[r²SCAN molecular dynamics] α-cristobalite SiO2(101) at a coverage of 4.9 F/nm², one impact of a neutral 50 eV Ar atom, θ = 0°, impact point 0.1 Å from the uppermost Si atom, impact parameter 0.72 Å to an F at +1.3 Å and 0.10 Å to an Si at −0.1 Å relative to the top, Ts = 0 K (remark: one trajectory, not a mean): maximum F recoil energy in the slab = 23.04 eV
[r²SCAN molecular dynamics] restructured form of amorphous Al2O3 with F, one impact of a neutral 35 eV Ar atom, impinging normally, impact parameters 1.32 Å (F, 0.7 Å above the top) and 1.45 Å (Al, 0.5 Å below the top), slab 0 K (remark: one trajectory, not a mean; a learned potential made the glass): maximum F recoil energy in the slab = 6.78 eV